Compound  Symmetry  Case  Method  Remark  Result
vacancy-ordered double perovskite Rb₂SnBr₆  #225  Pb_Sn defect, on 1 of 4 sublattice sites  HSE06@PBE  -  calculated widest DOS gap near the Fermi level EF 2.021 eV; calculated highest occupied to lowest unoccupied eigenvalue gap 1.730 eV
Cd3Hg2ZnTe6  P3m1  -  r2SCAN  -  calculated widest DOS gap near the Fermi level EF 0.497 eV; calculated highest occupied to lowest unoccupied eigenvalue gap 0.497 eV
GaAl₂F₉  #65  O_F defect (site 4 of 4), on 1 of 18 sublattice sites  PBE  -  calculated widest DOS gap near the Fermi level EF 3.739 eV; calculated highest occupied to lowest unoccupied eigenvalue gap 0.755 eV
Sr₂ZrSnO₆  #87  V_Zr⁰ defect, 40 atoms/cell  PBE  -  calculated widest DOS gap near the Fermi level EF 3.893 eV; calculated highest occupied to lowest unoccupied eigenvalue gap 0.000 eV
TiSiC₂  #186  -  revPBE  -  calculated widest DOS gap near the Fermi level EF 1.024 eV; calculated highest occupied to lowest unoccupied eigenvalue gap 1.024 eV
In₂GaAl₃N₆  #156  Si_N defect (site 6 of 6), on 1 of 18 sublattice sites  r2SCANh  -  calculated widest DOS gap near the Fermi level EF 0.864 eV; calculated highest occupied to lowest unoccupied eigenvalue gap 0.000 eV; net spin magnetisation per cell 1 μ_B; largest atomic spin magnetic moment 0.233 μ_B
ordered Hf₀.₅Zr₀.₅O₂  #7  -  WC  -  calculated widest DOS gap near the Fermi level EF 3.714 eV; calculated highest occupied to lowest unoccupied eigenvalue gap 3.714 eV
SnZrS₂Se₂  #156  Nb_Sn defect, on 1 of 4 sublattice sites  r2SCAN+D3(BJ)  doubtful: the moment doesn't fit the electron count, so bands are partly filled on this k-mesh  calculated widest DOS gap near the Fermi level EF 0.219 eV; calculated highest occupied to lowest unoccupied eigenvalue gap 0.000 eV